First-principles data

According to r²SCAN, K2BeF4 (potassium beryllium fluoride) (Pnma) has a formation energy from the elements of -3.3 eV/atom.

At the r²SCAN level, Hf4CoN2 (Cmcm) (remark: the magnetic order is undecided) shows a highest magnetic moment on any atom of 0.79 Bohr magnetons, a magnetization of 0.00 T, an abs(P(E_F)) of 0.00 % and a min(E_non-FM) − E_FM of -1 meV per magnetic atom.

Experimentally, NbO (Pm-3m) has a formation enthalpy of -420 kJ/mol (298 K). At the r²SCAN level, NbO (niobium oxide) (Pm-3m) shows a formation energy from the elements of -2.2 eV/atom.

At the Boltzmann equation in r2SCAN level, Sr2Ge3O8 (C2/m) shows a mean fractional phonon linewidth at T = 300 K from r²SCAN Boltzmann transport calculations of 16.42 %.

According to r²SCAN, Cs2ZnBr4 (cesium zinc bromide) (Pnma) has a bulk modulus B_0 of 12 GPa.

At the HSE level, YAlO3 (Pnma) shows a HSE06 BTE lattice thermal conductivity κ_L in the best-conducting direction at 300 K of 11.88 W/(m K) and a HSE06 gain in phonon thermal conductivity at 300 K on removing isotope scattering of 0.26 %.

According to HSE06 with spin-orbit coupling where it matters, over all directions, AgCd2GaTe4 (silver cadmium gallium telluride) (I-42m) has an effective mass of electrons of 0.10 m0.

At the HSE level, NdBiO2Br2 (P4mm) (remark: 4f levels left out) shows a calculated minimum direct energy gap of 3.61 eV.

According to r²SCAN, RhAsS (P213) has an atomic volume of 16 Å³ per atom.

At the HSE level, Sc3InS6 (C2/c) shows an atomic volume of 22 Å³ per atom.

At the r2SCAN+rVV10 level, La3ZrSb5 (P63/mcm) shows a formation energy from the elements of -1.2 eV/atom.

At the HSE level, takedaite (Ca3(BO3)2) shows a calculated minimum direct energy gap of 6.76 eV.

At the r²SCAN level, La3Cu4Ga4 (Immm) shows a r2SCAN resistivity of a square wire of width 8 nm at 300 K, including any spin-orbit correction of 76.0 μΩ cm, a τ_Drude (300 K, r2SCAN, SOC-corrected where applicable) of 4.3 fs, a r2SCAN Ziman electron-phonon resistivity at 77 K, SOC-corrected where applicable of 17.57 μΩ cm, a ħω_p (r2SCAN, incl. any SOC correction) of 3.72 eV, a temperature coefficient of the phonon-limited resistivity at 300 K (r2SCAN, with any spin-orbit correction) of 0.343 % per K and a ratio of the largest to the smallest principal resistivity of 2.04.

At the r²SCAN level, the (10-10) surface of Nb2AlC MAX phase (P63/mmc) shows a surface energy of 2.2 J/m².

At the r2SCAN, from the Fermi surface level, the Nb-Pd compound NbPd2 (Immm) shows an average plasma frequency of 5.99 eV.

According to HSE, CuAl3P2Se2 (P-4m2) has an atomic volume of 21 Å³ per atom.